We ran HSE06 on r²SCAN geometries on an H atom (neighbours Zn at 1.69 Å (which has 3 O), In at 2.21 Å (5 O); nearest O at 2.69 and 2.71 Å) at an O vacancy holding one H (charge 0; as H on metal; the missing O was bonded to 1 In, 1 Ga and 1 Zn; nearest metals Zn at 1.8 Å, In at 2.4 Å, Ga at 2.8 Å, In at 3.2 Å and Zn at 3.4 Å) in a-InGaZnO4 at a low density of 5.53 g/cm³ (remark: not checked against measurements; a learned potential made the glass; it may ionize in a larger cell; this form is never the stable one in HSE06) and found that its A_iso(¹H) is 24.3 MHz, its ¹H A-tensor principal value (smallest by absolute value) is 22.2 MHz, its ¹H hyperfine interaction along the principal axis of second-strongest coupling is 22.6 MHz and its principal ¹H hyperfine coupling constant of greatest magnitude is 28.0 MHz.